Calculated properties

| Crystal | Symmetry | Functional | Result |
|---|---|---|---|
| C6O3N6 | P63/m | an optimally tuned hybrid (PBE-based) | computed excess of the least direct gap over the band gap, by the optimally tuned hybrid 0.01 eV; tuned share of exact exchange at short range 34.4 %; spread of the Wannier function that it's tuned on 4.09 Å² |
| Cu2SrGeS4 | I-42m | an optimally tuned hybrid (PBE-based, with a spin-orbit correction) | computed excess of the least direct gap over the band gap, by the optimally tuned hybrid 0.00 eV |
| Cu2P7 | C2/m | an optimally tuned hybrid (PBE-based, with a spin-orbit correction) | computed excess of the least direct gap over the band gap, by the optimally tuned hybrid 0.00 eV |
| Ti2In2O7 | C2/m | an optimally tuned hybrid (PBE-based, with a spin-orbit correction) | computed excess of the least direct gap over the band gap, by the optimally tuned hybrid 0.00 eV |